Q: What does r2SCAN+rVV10 give for a 5-atom tungsten cluster supported on monolayer HfS2 in the 1T phase (lowest in energy among the heaped or upright isomers)?
A: The minimum W-W interatomic distance in the cluster is 2.44 Å, the shortest adsorbate–S(surface) distance is 2.24 Å, the Bader net charge on the supported cluster (positive = electron-deficient) is 1.90 e, the Hirshfeld net spin population N↑ − N↓ of the cluster is 0.1 μB and the adhesion energy from a single-point free-cluster reference at the supported geometry (positive if bound) is 8.28 eV.

Task: estimate the DFT-PBEsol result for a 3-atom tungsten cluster on the bare (001) face of β-Mo2N (most stable isomer lying flat on the surface).
Answer: minimum W-W interatomic distance in the cluster 2.52 Å, shortest adsorbate–N(surface) distance 1.95 Å, Bader net charge on the supported cluster (positive = electron-deficient) 0.05 e, Hirshfeld net spin population N↑ − N↓ of the cluster 0.0 μB and adhesion energy from a single-point free-cluster reference at the supported geometry (positive if bound) 13.46 eV